First-principles data

Ti-Ru-Rh compound Ti3RuRh2 (P4/mmm) / r2SCAN / average DOS within approximately ±0.2 eV of the Fermi level: 0.964 states/eV per atom
Sc2PdSb3 (P-4m2), -0.75% biaxial strain in the (001) plane / SCAN+rVV10 / average DOS within approximately ±0.2 eV of the Fermi level: 0.577 states/eV per atom / strain-induced change in total energy: 1.110 meV per atom / mean in-plane stress (negative in compression): -1.035 GPa